Simulation summary

Crystal  Space group  Case  experiment  Method  Remark  Result
In(0001)  P63/mmc  13.6 Å film  In (tetragonal, In type, I4/mmm): work function = 4.08 eV  rSCAN  -  electron work function 4.07 eV
BiSb3Te6  Pm  2D sheet, 1 layer  -  r2SCAN+D4  -  E_vac − E_CBM 4.13 eV
WMoSi2(10-10)  P-3m1  10.7 Å film  -  r2SCAN+rVV10  doubtful: it includes the strain energy of another functional's geometry  specific surface energy 2.47 J/m²
Li4GeSiS6  Cm  neutral sulfur vacancy (site 3 of 4), 36-atom cell, from the pure elements  -  GGA-PBE  -  ΔE_f 2.51 eV
RhPt  R-3m  -  -  PET-OMat-S (machine-learned potential)  -  volume per atom 14.8 Å^3/atom
Sn3Ge8Si3  Cm  -  -  GGA-PBE  -  lattice parameter a 13.78 Å; unit cell dimension b 4.148 Å; unit-cell edge length c 12.54 Å; crystallographic density D_x 4.758 g/cm^3; mean nearest-neighbour (NN) spacing 2.496 Å; β angle of the conventional unit cell 95.99 degrees
NiGa2S4  -  neutral nickel vacancy in a sheet, 28-atom cell  -  GGA-PBE  -  electron work function 4.86 eV
Sb4Se3Te3  P-1  neutral tellurium vacancy (3-fold site), 30-atom cell, from the pure elements  -  r²SCAN  -  ΔE_f 1.24 eV